{"compound": "hydroxylated wurtzite ZnO(0001) (5.6 bridging OH/nm²)", "system": "surface Zn atom (bonded to 4 O; 1.4 Å below the adsorbate-free surface's top heavy atom) beside intact adsorbed SiMe3(NMe2), adsorbed at a surface density of 0.92 × 10¹⁴ per cm²", "method": "r2SCAN ΔSCF on r2SCAN+rVV10 geometries", "remark": "its lab check passed, but had no case like this; the slab has an unscreened polarization field; the slab's own field lowers the top's lines by roughly 0.2 eV against the substrate's; a bond of the surface opens", "binding energy offset of the zinc 2p3/2 photoemission peak from the substrate's own peak [eV]": 0.62, "initial-state contribution to the Zn 2p3/2 core-level shift relative to the substrate peak [eV]": 0.49}